Relaxed structures from a DFT study of SiH3 adsorbed on Si-terminated C54-TiSi2(111) precovered with 6.6 I per nm²

They can include metastable forms and reference structures, such as a clean host or a free molecule. Learned potentials proposed many of the starting structures, and made any amorphous part.

A slab (H3I9Si49Ti24), relaxed in rev-vdW-DF2 with the first 30 atoms held:
85
Lattice="11.8869 0 0 -3.2621 11.4608 0 0 0 22.5" pbc="T T F"
Si 0.07 2.651 6
Si 6.014 2.651 6
Si 2.945 6.471 6
Si 8.889 6.471 6
Si -0.123 10.292 6
Si 5.82 10.292 6
Si 3.042 1.896 6.934
Si 8.986 1.896 6.934
Si -0.026 5.716 6.934
Si 5.917 5.716 6.934
Si 2.849 9.536 6.934
Si 8.792 9.536 6.934
Ti 5.072 0.384 7.256
Ti 11.016 0.384 7.256
Ti 2.004 4.204 7.256
Ti 7.947 4.204 7.256
Ti -1.065 8.024 7.256
Ti 4.879 8.024 7.256
Ti -0.968 3.448 8.19
Ti 4.975 3.448 8.19
Ti 1.907 7.269 8.19
Ti 7.85 7.269 8.19
Ti -1.162 11.089 8.19
Ti 4.782 11.089 8.19
Si 1.062 1.936 8.512
Si 7.005 1.936 8.512
Si 3.937 5.757 8.512
Si 9.88 5.757 8.512
Si 0.868 9.577 8.512
Si 6.812 9.577 8.512
Si 3.995 1.229 9.447
Si 0.909 4.997 9.404
Si 6.856 5.038 9.432
Si -2.149 8.848 9.426
Si 3.811 8.85 9.438
Si 9.882 1.228 9.46
Si 2.906 3.45 9.724
Si 8.866 3.494 9.68
Si -0.187 7.247 9.691
Si 5.784 7.293 9.708
Si 2.721 11.111 9.701
Si 8.632 11.146 9.7
Si 2.827 6.486 10.498
Si -0.149 10.412 10.508
Si 0.019 2.65 10.648
Si 5.903 2.665 10.559
Si 5.733 10.364 10.664
Si 8.845 6.491 10.766
Ti -1.021 4.958 11.007
Ti 1.772 8.748 11.013
Ti 2.056 1.161 11.142
Ti 4.856 4.968 11.104
Ti 7.762 8.83 11.068
Ti 7.926 1.188 11.251
Ti 7.787 4.224 11.852
Ti 4.691 8.013 11.949
Ti 4.987 0.403 11.958
Ti 10.927 0.411 11.983
Ti 1.886 4.133 11.981
Ti -1.085 7.985 11.99
Si -2.147 10.274 12.011
Si 3.652 10.28 12.022
Si 9.839 2.797 12.062
Si 6.736 6.548 12.09
Si 0.859 6.443 12.236
Si 3.937 2.69 12.302
Si 0.254 9.938 12.817
Si 3.168 6.164 12.856
Si 6.252 2.57 13.085
Si 6.474 9.419 13.128
Si -0.114 3.21 13.248
Si 8.618 7.767 13.243
H 8.326 4.301 13.646
I 8.93 0.366 14.054
I 0.918 0.361 14.193
Si 7.911 5.695 14.269
I 2.94 3.624 14.729
I -0.231 7.187 14.7
I 1.415 11.115 14.81
H 6.563 5.683 14.902
I 3.898 7.619 14.872
H 8.95 5.678 15.349
I 7.585 8.873 15.58
I 6.584 2.599 15.719
I -0.85 3.372 15.71

A slab (H3I9Si49Ti24), relaxed in rev-vdW-DF2 with the first 30 atoms held:
85
Lattice="11.8869 0 0 -3.2621 11.4608 0 0 0 22.5" pbc="T T F"
Si 0.07 2.651 6
Si 6.014 2.651 6
Si 2.945 6.471 6
Si 8.889 6.471 6
Si -0.123 10.292 6
Si 5.82 10.292 6
Si 3.042 1.896 6.934
Si 8.986 1.896 6.934
Si -0.026 5.716 6.934
Si 5.917 5.716 6.934
Si 2.849 9.536 6.934
Si 8.792 9.536 6.934
Ti 5.072 0.384 7.256
Ti 11.016 0.384 7.256
Ti 2.004 4.204 7.256
Ti 7.947 4.204 7.256
Ti -1.065 8.024 7.256
Ti 4.879 8.024 7.256
Ti -0.968 3.448 8.19
Ti 4.975 3.448 8.19
Ti 1.907 7.269 8.19
Ti 7.85 7.269 8.19
Ti -1.162 11.089 8.19
Ti 4.782 11.089 8.19
Si 1.062 1.936 8.512
Si 7.005 1.936 8.512
Si 3.937 5.757 8.512
Si 9.88 5.757 8.512
Si 0.868 9.577 8.512
Si 6.812 9.577 8.512
Si 3.967 1.233 9.425
Si 9.892 1.189 9.431
Si 0.921 5.016 9.439
Si 6.844 5.037 9.428
Si -2.138 8.85 9.436
Si 3.79 8.871 9.433
Si 2.92 3.492 9.732
Si 8.842 3.451 9.704
Si -0.126 7.268 9.738
Si 5.759 7.298 9.736
Si 2.724 11.119 9.725
Si 8.638 11.092 9.706
Si -0.071 2.687 10.471
Si 8.821 6.553 10.502
Si 5.929 2.669 10.571
Si 2.836 6.494 10.632
Si -0.193 10.385 10.599
Si 5.744 10.297 10.656
Ti 1.957 1.194 11.05
Ti 7.939 1.155 11.127
Ti -1.092 4.956 11.062
Ti 1.832 8.825 11.131
Ti 7.808 8.804 11.089
Ti 4.93 4.956 11.161
Ti 4.974 0.436 11.945
Ti 7.895 4.161 11.946
Ti 10.922 0.311 11.982
Ti 1.923 4.223 12.018
Ti -1.2 8.012 11.953
Ti 4.798 8.023 12.014
Si 3.868 2.65 12.078
Si 3.704 10.36 12.132
Si 9.858 2.642 12.245
Si 0.821 6.478 12.197
Si 6.901 6.512 12.157
Si -2.155 10.34 12.212
Si 0.279 2.427 12.81
Si 9.205 6.157 12.845
Si 0.317 9.828 12.926
Si 6.069 2.711 13.114
Si 5.691 10.732 13.266
Si 2.309 7.926 13.433
I 3.874 5.588 13.606
I 6.358 7.827 14.543
I 4.179 0.038 14.742
I 8.923 3.531 14.716
I -3.085 11.176 14.678
I 1.064 3.718 14.942
I -1.548 7.389 14.864
Si 5.614 3.157 15.443
H 4.127 3.104 15.653
I 5.009 11.202 15.689
H 6.072 4.531 15.814
I 2.192 7.997 15.921
H 6.234 2.154 16.359

A slab (H3I9Si49Ti24), relaxed in rev-vdW-DF2 with the first 30 atoms held:
85
Lattice="11.8869 0 0 -3.2621 11.4608 0 0 0 22.5" pbc="T T F"
Si 0.07 2.651 6
Si 6.014 2.651 6
Si 2.945 6.471 6
Si 8.889 6.471 6
Si -0.123 10.292 6
Si 5.82 10.292 6
Si 3.042 1.896 6.934
Si 8.986 1.896 6.934
Si -0.026 5.716 6.934
Si 5.917 5.716 6.934
Si 2.849 9.536 6.934
Si 8.792 9.536 6.934
Ti 5.072 0.384 7.256
Ti 11.016 0.384 7.256
Ti 2.004 4.204 7.256
Ti 7.947 4.204 7.256
Ti -1.065 8.024 7.256
Ti 4.879 8.024 7.256
Ti -0.968 3.448 8.19
Ti 4.975 3.448 8.19
Ti 1.907 7.269 8.19
Ti 7.85 7.269 8.19
Ti -1.162 11.089 8.19
Ti 4.782 11.089 8.19
Si 1.062 1.936 8.512
Si 7.005 1.936 8.512
Si 3.937 5.757 8.512
Si 9.88 5.757 8.512
Si 0.868 9.577 8.512
Si 6.812 9.577 8.512
Si 0.88 5.017 9.414
Si 6.842 5.061 9.419
Si -2.155 8.867 9.434
Si 3.998 1.242 9.461
Si 9.906 1.23 9.457
Si 3.819 8.854 9.451
Si 2.884 3.471 9.716
Si 8.858 3.491 9.686
Si -0.174 7.265 9.688
Si 5.802 7.296 9.747
Si 2.722 11.115 9.721
Si 8.633 11.133 9.704
Si 6.007 2.786 10.525
Si 2.837 6.507 10.499
Si -0.179 10.389 10.517
Si 0.027 2.698 10.64
Si 8.747 6.502 10.566
Si 5.76 10.36 10.655
Ti 1.777 8.757 11.021
Ti 2.023 1.142 11.107
Ti -1.083 5.017 11.092
Ti 4.869 5.008 11.111
Ti 7.766 8.804 11.106
Ti 7.939 1.175 11.208
Ti 7.853 4.252 11.899
Ti 4.928 0.265 12.046
Ti 10.935 0.405 11.984
Si 9.88 2.788 12.043
Ti 1.895 4.171 11.993
Ti -1.174 7.93 11.967
Ti 4.788 8.018 12.012
Si -2.169 10.237 12.021
Si 3.702 10.267 12.042
Si 0.869 6.498 12.127
Si 3.875 2.643 12.197
Si 6.807 6.524 12.225
Si 6.17 2.336 12.88
Si 3.125 6.259 12.866
Si 0.217 9.875 12.869
Si 9.086 6.344 13.107
Si -0.068 3.143 13.27
Si 6.469 9.497 13.287
H 8.285 4.099 13.745
I 8.857 0.542 13.908
I 0.986 0.338 14.16
Si 6.963 3.789 14.532
I 3.081 3.556 14.673
I -0.262 8.24 14.844
I 5.29 0.128 14.896
H 6.02 4.861 14.93
I 3.981 7.55 14.912
H 7.493 2.966 15.652
I 8.862 6.062 15.72
I 7.171 9.357 15.73
I -0.585 3.221 15.793

A slab (H3I9Si49Ti24), relaxed in rev-vdW-DF2 with the first 30 atoms held:
85
Lattice="11.8869 0 0 -3.2621 11.4608 0 0 0 22.5" pbc="T T F"
Si 0.07 2.651 6
Si 6.014 2.651 6
Si 2.945 6.471 6
Si 8.889 6.471 6
Si -0.123 10.292 6
Si 5.82 10.292 6
Si 3.042 1.896 6.934
Si 8.986 1.896 6.934
Si -0.026 5.716 6.934
Si 5.917 5.716 6.934
Si 2.849 9.536 6.934
Si 8.792 9.536 6.934
Ti 5.072 0.384 7.256
Ti 11.016 0.384 7.256
Ti 2.004 4.204 7.256
Ti 7.947 4.204 7.256
Ti -1.065 8.024 7.256
Ti 4.879 8.024 7.256
Ti -0.968 3.448 8.19
Ti 4.975 3.448 8.19
Ti 1.907 7.269 8.19
Ti 7.85 7.269 8.19
Ti -1.162 11.089 8.19
Ti 4.782 11.089 8.19
Si 1.062 1.936 8.512
Si 7.005 1.936 8.512
Si 3.937 5.757 8.512
Si 9.88 5.757 8.512
Si 0.868 9.577 8.512
Si 6.812 9.577 8.512
Si 3.968 1.219 9.431
Si 9.927 1.207 9.436
Si 0.898 5.036 9.431
Si 6.87 5.046 9.426
Si -2.183 8.866 9.423
Si 3.78 8.862 9.425
Si 2.883 3.461 9.725
Si 8.869 3.466 9.733
Si -0.194 7.304 9.693
Si 5.796 7.282 9.717
Si 2.696 11.116 9.715
Si 8.674 11.125 9.74
Si 5.973 2.755 10.544
Si 2.905 6.572 10.5
Si 5.701 10.352 10.496
Si -0.035 2.694 10.62
Si 8.787 6.497 10.609
Si -0.205 10.297 10.613
Ti 2.026 1.123 11.142
Ti 7.933 1.162 11.087
Ti -1.061 4.99 11.079
Ti 4.882 4.989 11.073
Ti 1.848 8.806 11.078
Ti 7.713 8.786 11.107
Ti 4.967 0.316 11.997
Ti 10.925 0.406 11.987
Ti 7.868 4.283 11.952
Ti -1.122 7.994 11.972
Ti 4.766 8.033 11.973
Si 4.021 2.676 12.135
Si 9.838 2.684 12.146
Ti 1.905 4.105 12.051
Si 0.921 6.49 12.125
Si -2.273 10.239 12.117
Si 6.743 6.518 12.162
Si 3.738 10.343 12.223
Si 6.063 10.054 12.847
Si 6.301 2.336 12.907
Si 3.235 6.163 12.859
Si 8.834 6.854 13.209
Si -0.198 10.506 13.207
Si -0.514 4.115 13.403
I 0.935 1.762 13.599
H 8.291 4.409 13.904
I 0.267 7.63 14.51
Si 7.332 3.46 14.671
I 2.763 11.258 14.731
I 3.293 3.885 14.834
I 4.378 7.614 14.834
I 6.858 11.214 14.984
H 8.228 2.531 15.408
H 6.507 4.333 15.547
I 8.289 7.279 15.672
I -0.878 10.849 15.754
I -0.874 4.165 15.863

A slab (I9Si48Ti24), relaxed in rev-vdW-DF2 with the first 30 atoms held:
81
Lattice="11.8869 0 0 -3.2621 11.4608 0 0 0 22.5" pbc="T T F"
Si 0.07 2.651 6
Si 6.014 2.651 6
Si 2.945 6.471 6
Si 8.889 6.471 6
Si -0.123 10.292 6
Si 5.82 10.292 6
Si 3.042 1.896 6.934
Si 8.986 1.896 6.934
Si -0.026 5.716 6.934
Si 5.917 5.716 6.934
Si 2.849 9.536 6.934
Si 8.792 9.536 6.934
Ti 5.072 0.384 7.256
Ti 11.016 0.384 7.256
Ti 2.004 4.204 7.256
Ti 7.947 4.204 7.256
Ti -1.065 8.024 7.256
Ti 4.879 8.024 7.256
Ti -0.968 3.448 8.19
Ti 4.975 3.448 8.19
Ti 1.907 7.269 8.19
Ti 7.85 7.269 8.19
Ti -1.162 11.089 8.19
Ti 4.782 11.089 8.19
Si 1.062 1.936 8.512
Si 7.005 1.936 8.512
Si 3.937 5.757 8.512
Si 9.88 5.757 8.512
Si 0.868 9.577 8.512
Si 6.812 9.577 8.512
Si 3.97 1.222 9.434
Si 0.875 5.012 9.418
Si 6.842 5.029 9.439
Si -2.152 8.864 9.427
Si 9.888 1.225 9.456
Si 3.813 8.842 9.467
Si 2.888 3.47 9.73
Si 8.857 3.488 9.718
Si -0.173 7.262 9.69
Si 2.715 11.104 9.699
Si 8.628 11.137 9.729
Si 5.809 7.295 9.757
Si 5.903 2.691 10.485
Si 2.826 6.497 10.522
Si 8.734 6.51 10.486
Si -0.199 10.384 10.489
Si 0.002 2.663 10.662
Si 5.764 10.345 10.68
Ti 1.738 8.764 11.033
Ti 2.048 1.157 11.113
Ti -1.108 4.995 11.07
Ti 7.81 8.819 11.124
Ti 7.927 1.172 11.222
Ti 4.879 4.987 11.152
Ti 4.998 0.414 11.953
Ti 10.915 0.393 12.044
Ti 1.844 4.138 11.992
Ti 7.862 4.306 11.967
Ti 4.688 7.987 11.975
Ti -1.064 8.061 11.953
Si 3.669 10.274 12.015
Si 9.84 2.762 12.08
Si 0.844 6.465 12.125
Si -2.183 10.322 12.153
Si 3.868 2.692 12.291
Si 6.725 6.599 12.25
Si 6.19 2.565 12.833
Si 9.062 6.469 12.844
Si 0.199 10.089 12.818
Si 3.119 6.147 12.887
Si -0.112 3.119 13.311
Si 6.423 9.293 13.272
I 8.848 0.369 14.031
I 0.742 0.226 14.446
I 3.011 3.582 14.747
I -1.094 7.372 14.791
I 1.552 11.224 14.85
I 7.235 3.821 14.881
I 3.576 7.665 14.876
I 7.195 8.678 15.6
I -0.773 3.474 15.764
